Q: What does DFT (PBEsol) give for a freestanding sheet of lead(II) selenide (both in-plane lattice constants changed by -1%)?
A: The electron affinity (EA) is 3.22 eV.

Task: estimate the DFT (PBEsol) result for a sheet of SnBi2Te4.
Answer: electron affinity (EA) 4.52 eV

Q: What does PW91 give for a sheet of CuAlTe2 (+6% uniaxial strain in its plane, at right angles to a shortest lattice vector)?
A: The electron affinity (EA) is 4.21 eV.

Task: estimate the DFT (PBEsol) result for a freestanding sheet of tungsten disulphide (both in-plane lattice constants changed by +4.8%).
Answer: electron affinity (EA) 4.61 eV